First-principles data

LDA run on γ-GaSe, P atom occupying a Se lattice site (P_Se) (site 2 of 2), site fraction 1/14 (remark: doubtful: it includes the strain energy of another functional's geometry) finished: substitution energy = 1.3 eV
PBE run on SnSi3 (11-20) (space group R3m), H-terminated 6.1 Å slab finished: calculated band gap = 1.5 eV
PET-MAD-S 1.6 (machine-learned potential) run on GaBP2 (11-20) (space group P3m1), 8.8 Å thin film finished: specific surface energy = 0.7 J/m^2
PBE run on hP12-WB2, neutral B vacancy (V_B) (site 1 of 3), 48-atom supercell, B-rich conditions (remark: doubtful: it includes the strain energy of another functional's geometry) finished: formation energy = 2.5 eV
r2SCAN run on Zn2SSe (space group P3m1), Al atom occupying a Zn lattice site (Al_Zn) (next to 1 S and 3 Se), site fraction 1/18 finished: lattice parameter a = 3.924 Å, lattice constant c = 6.400 Å, ⟨d⟩ from the doped site to its 4 NNs = 2.365 Å, atomic volume change ΔΩ/Ω0 = 1.053 %
MACE-MPA-0 (machine-learned potential) run on Cu4OSe (space group P-43m) finished: mean atomic volume = 18 Å³ per atom
r2SCAN run on AgTcO4 (space group I4_1/a), neutral Ag vacancy (V_Ag), 24 atoms/cell finished: total magnetization of the cell = 1 Bohr magnetons, largest on-site spin moment = 0.208 Bohr magnetons
r2SCAN run on NiAs-type SnCu (10-10), 3.6 Å thin film finished: N(E) within ~0.2 eV of EF = 0.481 states/eV per atom
PBE run on Sc3InGaN5 (space group Cm) finished: orientationally averaged effective hole mass (harmonic average) = 0.482 m_0, energy of mixing ΔE_mix (reference states: Sc3In2N5 and Sc3Ga2N5, both in space group C2/m) = 8.942 meV/atom
PBEsol run on WSiC2 (space group P63mc), (11-20) surface, 7.7 Å film finished: specific surface energy = 2.2 J/m^2
HSE06@PBE run on SnGeSe2 (space group Pmc2_1), isolated sheet, 4-layer slab (remark: doubtful: the step to a band edge, which was taken from another method's bands, may not hold here) finished: ionization potential = 5.0 eV
PBE run on Sr2N (11-20) (space group R-3m), 3.8 Å thin film finished: E_vac − EF = 1.8 eV